Computed values

Q: What does r2SCAN+rVV10 give for a parallel bilayer of CdCl2 on HfSe2 sliding from AbC AbC to AbC BcA stacking (sites lettered from the bottom, anions in capitals, strained to a common lattice) (remark: not checked against measurements)?
A: The sliding barrier relative to AbC AbC stacking is 16.16 meV per unit cell, the sliding barrier per unit area out of AbC AbC stacking is 1.314 meV/Å^2, the interlayer sliding barrier out of the AbC BcA stacking is 9.65 meV per unit cell and the maximum interlayer shear stress for sliding out of AbC AbC stacking is 288 MPa.